Calculated properties

InₓAl₁₋ₓAs (x = 0.875)–InₓAl₁₋ₓAs (x = 0.75) heterointerface, (001) orientation, at the in-plane lattice constant of In₀.₇₅Al₀.₂₅As | HSE06 + spin-orbit coupling | Ec(second layer) - Ec(first layer) 0.165 eV | Ev(first layer) - Ev(second layer) 0.105 eV | calculated energy gap of the first layer 0.581 eV | calculated energy gap of the second layer 0.851 eV
BaSnO₃–BaSnₓGe₁₋ₓO₃ (x = 0.5) heterointerface, (001) orientation, at the in-plane lattice constant of PbHf₀.₂₅Sn₀.₇₅O₃ | a dielectric-dependent hybrid + spin-orbit coupling (remark: this method failed a lab check: barrier for electrons) | Ec(second layer) - Ec(first layer) -1.10 eV
InₓAl₁₋ₓAs (x = 0.75)–In₀.₅Al₀.₄₃₇₅Ga₀.₀₆₂₅As₀.₈₇₅Sb₀.₁₂₅ heterointerface, (001) orientation, at the in-plane lattice constant of In₀.₈₇₅Al₀.₁₂₅As | HSE06 + spin-orbit coupling | Ec(second layer) - Ec(first layer) 0.235 eV | Ev(first layer) - Ev(second layer) -0.0867 eV | calculated energy gap of the first layer 0.766 eV | calculated energy gap of the second layer 0.914 eV
GaAs/CdS on In0.1875Ga0.8125As(110) | HSE06 + spin-orbit coupling (remark: this method failed a lab check: barrier for electrons) | Ec(second layer) - Ec(first layer) -0.347 eV